LiNbO3-type zinc metastannate, point defect Ir_Sn, 1 in 8 / HSE06 (remark: doubtful: it includes the strain energy of another functional's geometry) / substitutional energy: 3.51 eV
MgNi5 [Cmmm, no. 65], (100) face, 10.7 Å film / WC (remark: doubtful: it includes the strain energy of another functional's geometry) / surface energy σ: 2.45 J/m2
Cu6NbTe8W [P-4m2, no. 115], point defect Nb_Te (q = 0) (next to 3 Cu and 1 Nb), 32-atom cell, from the pure elements / HSE06 (remark: doubtful: it includes the strain energy of another functional's geometry) / E_form: 4.75 eV
Mg2PdSc [F-43m, no. 216] / PET-OMat-S (machine-learned potential) / formation energy per atom: -0.39 eV per atom
Cs3FO4S [P-43m, no. 215], point defect Se_F, 1 in 4 / CAM-B3LYP (remark: doubtful: differences from other cells or methods may come from unequal k-meshes, smearings or other settings) / maximum atom-resolved spin moment: 0.538 μ_B
A15-type GeV3, point defect Na_Ge, 1 in 8 / MACE-MPA-0 (machine-learned potential) / substitutional energy: 5.01 eV
Cl6NbRb [R-3m, no. 166] / HSE06 / calculated minimum vertical band gap: 3.442 eV
AgClCs2 [Cmcm, no. 63], (001) face, 9.8 Å film / HISS / CBM depth below vacuum: 1.64 eV